DFT results

1. aminated m-HfO2(001) with 3.8 bridging NH2/nm² and 3.8 bridging OH/nm², surface Hf atom (bonded to 5 O and N, and to N of the adsorbate; 1.2 Å below the adsorbate-free surface's top heavy atom) beside intact adsorbed N2H4, surface concentration Γ = 0.95 nm⁻²: HSE06 ΔSCF on r2SCAN+rVV10 geometries (remark: its lab check passed, but had no case like this; the surface is metastable, as it has a lower form; less sure for a transition metal in a compound) hafnium 4f7/2 core-electron binding energy shift (ΔCEBE) from the same level in the substrate -0.20 eV